DFT results

Calculations on Si31C69 glass (at.%, 2.896 g/cc) with r2SCAN+rVV10 (remark: a learned potential made the glass) yield a pressure P of 4.2 GPa.